First-principles data

With r²SCAN+rVV10, we obtain for the band of the rock of CH3 bonded to C (the highest in wavenumber of 5 such; 2 modes per cell) at the reacting site after the step O-SiMe3* + [AlMe2(OiPr)]2 → O-Al2Me3(OiPr)2* + SiMe4 (earlier: SiMe3(NMe2) binds at O-H and loses NMe2 as HNMe2) on α-cristobalite SiO2(101) surface with 4.9 single silanol groups per nm² (in-plane cell area of 1.6 nm²) (remark: not checked against measurements; the product may have lower forms) an absolute IR intensity A per cell (E-field perpendicular to the surface) of 2.6 km/mol.

With r²SCAN+rVV10//rev-vdW-DF2, we obtain for the reaction Ru(CH2CHCHCH2)(PhEt)* + O* → Ru(CH2CHCHCH)(PhEt)* + OH* on Ru(10-15) precovered with 5.9 O per nm² (1.69 nm² cell, PhEt: ethylbenzene) (remark: the same calculation in rev-vdW-DF2 missed its lab check on clean surfaces' barriers; the layer rearranges into a higher form than its reference, and a lower one may exist; the search may have missed a lower arrangement of the layer; the clean surface's cell may differ in width) an E_TS(covered) − E_TS(clean), both relative to the gas phase of 1.53 eV.

Calculations on iron diffusion by exchange with a vacancy in ZrB2 (space group #191) (Zr sublattice, paired with V_Zr, rich limits at the elemental references or the onset of spontaneous vacancy formation, other compounds not considered) with DFT-r2SCAN (remark: this method missed its lab check; may not be converged with the cell's size; diffusion in real samples may be far faster) yield a Zr-rich activation energy for diffusion via equilibrium vacancies of 9.91 eV and a B-rich activation energy for diffusion via equilibrium vacancies of 6.71 eV.

Calculations on As-site N in the core of the 30° As-core Shockley partial in GaAs (space group #216) (Burgers vector 1/6⟨112⟩, line along ⟨110⟩, glide plane (111), core structure: glide set, with its core atoms paired along the line, one defect per 16.0 Å of line) with HSE06 on r²SCAN geometries (remark: not checked against measurements) yield a most stable charge state at the dislocation core with the Fermi level at mid-gap of -2 e and an equilibrium charge state q in the bulk for E_F = E_VBM + E_g/2 of 0.00 e.

Calculations on the etch step (*Ge)SiBr3 → *GeBr + SiBr2(g) (SiBr2 leaving) on H/Ge(111) at a coverage of one H on every top-layer Ge atom (simulation cell of 1.25 nm²) with r²SCAN+rVV10 yield a Δμ per cell along the outward normal (final minus initial surface, any gaseous product removed) of -0.03 e Å.

With DFT-r2SCAN, we obtain for Co on Zn's site in MgZnO2 (space group Pmc21) (an ordered alloy) a closest cobalt–oxygen distance, charge state +2 of 1.82 Å, a distance of the Co atom from the lattice site, charge +2 of 0.01 Å, a closest cobalt–oxygen distance, charge state +1 of 1.87 Å, a distance of the Co atom from the lattice site, charge +1 of 0.03 Å, a closest cobalt–oxygen distance, charge state 0 of 1.98 Å and a distance of the Co atom from the lattice site, charge 0 of 0.00 Å.

With DFT-r2SCAN, we obtain for a Ga dangling bond with three N back-bonds and added SH near the SiO2 interface on the polar faces of GaN (0.6 Å from the SiO2/Ga-face GaN(0001) interface (interface 1), on the GaN side) (remark: one site in one model; the site was built around H, so may be tight; a lower structure may be missing; the passivant also bonds to other atoms; its depth differs with its charge; not checked against measurements) an E_bind (> 0 for bound) with respect to free SH•, E_F at VBM(GaN) of 0.74 eV.

Calculations on the aqueous cleavage of the Nb-O bond of NbO(OH)2-ONbO(OH)2 (a cluster model of Nb2O5) by HF with H3O⁺ (3 further explicit waters, etchant at 1 mol/L, its parts already together, a path on which the metal first binds the new group) with ωB97M-V/SMD//B3LYP-D4 (remark: this method missed its lab check; includes the metal's uptake of water; the metal may hold too few waters; forms with a further bridge, which can be much lower, were left out) yield an electronic energy ΔE of transition state 1 (hydrogen transfer and Nb–F bond formation) referenced to the free reactants of -122.9 kJ mol⁻¹.